Computed values

Within r²SCAN, tetragonal GaCu2AgS4 (space group #121) (remark: metallic, and in good metals electrons carry most of the heat) is found to have an electronic heat conductivity λ_e at room temperature by the Wiedemann–Franz–Lorenz law of 16 W/(m·K), a B/G of 4.60, a longitudinal speed of sound of 4.70 km s⁻¹, a shear sound velocity of 1.93 km s⁻¹, an average speed of sound of 2.19 km s⁻¹, a Debye temperature of 243 K and a κ_L,min of 0.66 W/(m·K).
Within r²SCAN, HfTi2Al (space group Cmcm) is found to have a 11 component of the elastic stiffness tensor in Voigt notation of 190 GPa, a 12 component of the elastic stiffness tensor in Voigt notation of 98.2 GPa, a 13 component of the elastic stiffness tensor in Voigt notation of 66.0 GPa, a 22 component of the elastic stiffness tensor in Voigt notation of 151 GPa, a 23 component of the elastic stiffness tensor in Voigt notation of 58.3 GPa and a 33 component of the elastic stiffness tensor in Voigt notation of 221 GPa.
tetragonal BiSn4Ba3 (space group #140) was studied in r²SCAN, where its rigidity modulus equals 16.4 GPa, its Young's modulus E equals 41.6 GPa, its Poisson's ratio equals 0.27, its theoretical density equals 6.27 g/cc, its bulk modulus equals 29.6 GPa and its A^U equals 1.8.
orthorhombic MnHfSi2 (space group #55) was studied in r²SCAN, where its Fermi-level density of states g(E_F) in the presence of SOC equals 0.24 per eV per atom and its cohesive energy with SOC equals 5.25 eV atom⁻¹.
Within r2SCAN+rVV10, Li2YNpCl8 (space group P2/m) is found to have a magnetic moment of 0.3 μB per atom.
Within r2SCAN+rVV10, monoclinic C10H8BrNO3 (space group #4) is found to have a VB1–VB2 splitting of 0.10 eV.
orthorhombic AlCrSi (space group #43) was studied in r²SCAN, where its avg. Im ε_inter for λ from 800 to 2500 nm equals 19.
Ba2Zn6In (space group P-3m1) was studied in r²SCAN, where its NN Zn–Zn separation equals 2.61 Å, its shortest Zn–In distance equals 2.98 Å and its shortest Ba–Zn distance equals 3.35 Å.